Computed values

Within HISS + one-dimensional multiphonon theory with HSE06 coupling, the complex formed by an oxygen vacancy and zirconium substituting for hafnium in monoclinic HfO2 (O site, CN = 3 (Hf), d_avg = 2.08 Å, M = 1 μB (q = +1), 0 μB (q = 0), metastable at q = 0) (remark: other routes probably dominate; such values missed their lab check badly, and real capture can be far faster) is found to have a direct nonradiative multiphonon electron capture cross section at T = 300 K, initial charge state +1 of 3e-17 cm².